DFT results

Task: estimate the DFT (PBE) result for WAs2O7 [P2_1/c] (under biaxial strain of +2.4% in the (010) plane).
Answer: theoretical band gap 2.71 eV

Task: estimate the DFT (PBE) result for HfRhGe [P-62m].
Answer: theoretical band gap 0.00 eV

Q: What does DFT (PBEsol) give for Li2VSe2 [P-4m2] ((001)-layered antiferromagnetic order)?
A: The theoretical band gap is 0.00 eV.

Task: estimate the HSE06@PBE result for Na3BrI2 [P4/mmm].
Answer: theoretical band gap 2.97 eV

Task: estimate the BLYP result for CoNi7Al8 [Pmmm] (under biaxial strain of +1% in the (001) plane).
Answer: theoretical band gap 0.00 eV

Task: estimate the optB86b-vdW result for ScPb2PS6 [Fm-3m].
Answer: theoretical band gap 0.00 eV

Task: estimate the r2SCAN meta-GGA result for TiTaNb2Ru4 [Amm2].
Answer: theoretical band gap 0.00 eV

Task: estimate the DFT (PBE) result for Zr3GeO8 [I-42m] (+2% uniaxial strain along [110]).
Answer: theoretical band gap 3.89 eV

Task: estimate the DFT (PBEsol) result for TaNbC2 [P-6m2] (at 10 GPa).
Answer: theoretical band gap 0.00 eV

Q: What does HSE06 hybrid DFT give for KRb3Ni2O4 [Amm2] (ε_biax = +2.4% in the (001) plane, all other strains zero)?
A: The theoretical band gap is 3.88 eV.

Task: estimate the revPBE result for Ni3Cu5 [P2/m].
Answer: theoretical band gap 0.00 eV

Experimentally, Li3Bi (Fm-3m) has a band gap of 0.7 eV (thermal gap).
Task: estimate the DFT-LDA result for Li3Bi [P6_3/mmc].
Answer: theoretical band gap 0.32 eV

Task: estimate the PBE0@PBE result for a sheet of WMo2S4TeSe (-3% biaxial strain in its plane).
Answer: theoretical band gap 2.53 eV

Task: estimate the rSCAN result for GeSiCSn [R3m] (under uniaxial strain of +2% in the [0001] direction, other dimensions fixed).
Answer: theoretical band gap 0.00 eV

Task: estimate the HSE06@PBE result for Li3AgCl3Br [I4mm] (+1% uniaxial strain along [110]).
Answer: theoretical band gap 3.73 eV

Q: What does r2SCAN meta-GGA give for TlAlCl4 [I4/mcm]?
A: The theoretical band gap is 4.14 eV.

Q: What does HSEsol give for HfGeO4 [Cmmm]?
A: The theoretical band gap is 3.28 eV.

Task: estimate the PBE+D3 result for otavite (CdCO3) [R-3c] (-1.2% biaxial strain in the (10-10) plane).
Answer: theoretical band gap 2.82 eV

Experimentally, Mn0.5Cd0.5S (alloy) has an optical gap of 2.24 eV (powder, direct-gap plot, (αhν)^2, diffuse reflectance Tauc plot).
Task: estimate the HSE03 result for CdMnS2 [P3m1] (remark: not the ground state).
Answer: theoretical band gap 1.81 eV

Q: What does r2SCAN meta-GGA give for NaSmS2 [R-3m]?
A: The theoretical band gap is 0.00 eV.

Measurements on SiO2 (α-quartz, P3121) find a band gap of 8.9 eV.
Q: What does HSE06@PBE give for fluorite-type SiO2?
A: The theoretical band gap is 3.62 eV.

Task: estimate the HSE03 result for SbFeO2F2 [C2/c].
Answer: theoretical band gap 2.01 eV

Task: estimate the DFT (PBEsol) result for Sr2HfSnS6 [P-3m1].
Answer: theoretical band gap 0.53 eV

Task: estimate the HSE06@PBE result for In2AlAs3 [P3m1].
Answer: theoretical band gap 0.87 eV